{"compound": "neutral Lu atom interacting with a neutral Re atom in vacuum", "system": "lowest state found, impact parameter b = 0, vs. Ecm", "method": "scalar-relativistic ωB97M-V", "remark": "not checked against measurements; lacks spin-orbit coupling, which matters here", "apsis of the collision at 1 eV [Å]": 1.958, "apsis of the collision at 3 eV [Å]": 1.835, "apsis of the collision at 10 eV [Å]": 1.633, "apsis of the collision at 30 eV [Å]": 1.424, "apsis of the collision at 100 eV [Å]": 1.187}
{"compound": "neutral Re atom interacting with a neutral Os atom in vacuum", "system": "lowest state found, impact parameter b = 0, vs. Ecm", "method": "scalar-relativistic PBE0", "remark": "not checked against measurements", "apsis of the collision at 300 eV [Å]": 0.989, "apsis of the collision at 1000 eV [Å]": 0.765, "apsis of the collision at 3000 eV [Å]": 0.581}
{"compound": "neutral Os atom interacting with a neutral Ir atom in vacuum", "system": "lowest state found, impact parameter b = 0, vs. Ecm", "method": "scalar-relativistic MP2", "remark": "not checked against measurements; lacks spin-orbit coupling, which matters here; far from CCSD(T), as second order isn't enough", "apsis of the collision at 1 eV [Å]": 1.705, "apsis of the collision at 3 eV [Å]": 1.668, "apsis of the collision at 10 eV [Å]": 1.576}
{"compound": "neutral Ta atom interacting with a neutral Hg atom in vacuum", "system": "lowest state found, impact parameter b = 0, vs. Ecm", "method": "scalar-relativistic r2SCAN", "remark": "not checked against measurements", "apsis of the collision at 300 eV [Å]": 1.014, "apsis of the collision at 1000 eV [Å]": 0.775, "apsis of the collision at 3000 eV [Å]": 0.586}
{"compound": "neutral Fe atom interacting with a neutral Y atom in vacuum", "system": "lowest state found, impact parameter b = 0, vs. Ecm", "method": "scalar-relativistic CCSD(T)", "remark": "not checked against measurements", "apsis of the collision at 30 eV [Å]": 1.226, "apsis of the collision at 100 eV [Å]": 0.998, "apsis of the collision at 300 eV [Å]": 0.797}